Computed values

With SevenNet-l3i5+D3(BJ) (machine-learned potential), we obtain for Mg1 S1 Te5 Zn5 in #6 a Debye temperature from elastic constants of 204.2 K.
Calculations on Co1 Fe2 Si1 in #139 with DFT-r2SCAN (remark: doubtful) yield a Debye temperature from elastic constants of 326.8 K.
Calculations on C3 Ge2 Si3 in #5 with GFN1-xTB (tight binding) yield a Debye temperature from elastic constants of 629.6 K.
With SevenNet-0 (machine-learned potential), we obtain for Cd8 O3 S2 Se1 Te2 in #25 (remark: doubtful: it relaxed to a cell whose proportions differ from the given one's by over 8%) a Debye temperature from elastic constants of 150.7 K.
Calculations on In3 Zr5 in #69 with DFT-PBEsol yield a Debye temperature from elastic constants of 234.5 K.
With PET-MAD-S 1.6 (machine-learned potential), we obtain for Mo1 Pt12 W2 in #87 a Debye temperature from elastic constants of 311.3 K.
Calculations on Ag1 Al6 Ga4 Li6 Pd1 in #189 with PET-MAD-S 1.6 (machine-learned potential) yield a Debye temperature from elastic constants of 426.0 K.
Calculations on Mg3Sc4Rh in P4/mmm with DFT-PBEsol yield a Debye temperature from elastic constants of 303.0 K.
Calculations on Ti2InS in R3m with DFT-PBEsol yield a Debye temperature from elastic constants of 425.6 K.
Calculations on Y2NBr3 in C2/m with SevenNet-l3i5+D3(BJ) (machine-learned potential) yield a Debye temperature from elastic constants of 192.5 K.
Calculations on Bi2VSbO8 in I-4 with DFT-r2SCAN yield a Debye temperature from elastic constants of 300.1 K.
Calculations on Mo6 Nb5 Ta1 in #71 with DFT-PBEsol yield a Debye temperature from elastic constants of 384.6 K.
With DFT-PBEsol, we obtain for Ca3 Cu2 O5 in #71 a Debye temperature from elastic constants of 564.0 K.
With DFT-PBEsol, we obtain for Y2Ge3N4O3 in P-421m a Debye temperature from elastic constants of 513.0 K.
Calculations on As1 Ge1 Sb1 Sr2 in #2 with DFT-PBEsol (remark: doubtful: it relaxed to a cell whose proportions differ from the given one's by over 8%) yield a Debye temperature from elastic constants of 128.2 K.
Calculations on Cu1 In1 Mg1 Ti1 in #99 with DFT-PBEsol yield a Debye temperature from elastic constants of 340.4 K.
With PET-OMat-S (machine-learned potential), we obtain for Ag1 Pd2 Pt8 in #12 a Debye temperature from elastic constants of 216.6 K.
Calculations on Ga1 In1 La4 Rh4 in #12 with SevenNet-l3i5 (machine-learned potential) yield a Debye temperature from elastic constants of 159.0 K.
With MACE-MPA-0+D3(BJ) (machine-learned potential), we obtain for As2 B1 In3 Sb2 in #8 a Debye temperature from elastic constants of 201.1 K.
Calculations on Cr3 Ru1 V4 in #47 with DFT-PBEsol yield a Debye temperature from elastic constants of 527.8 K.
With MACE-MPA-0 (machine-learned potential), we obtain for BaBiSb in C2/c a Debye temperature from elastic constants of 80.53 K.
Calculations on Ca4 O5 S3 Sn2 in #6 with MACE-MPA-0 (machine-learned potential) yield a Debye temperature from elastic constants of 395.2 K.
Calculations on Pb5 S2 Se3 in #71 with DFT-PBEsol yield a Debye temperature from elastic constants of 214.4 K.
Calculations on Cl4 I2 Nb1 Rb1 in #2 with DFT-PBEsol yield a Debye temperature from elastic constants of 103.6 K.